{"formula": "Mn2SnSe4 (manganese tin selenide)", "sg": "Cmmm", "xc": "r2SCAN meta-GGA", "share of Se p in the valence edge [%]": 75}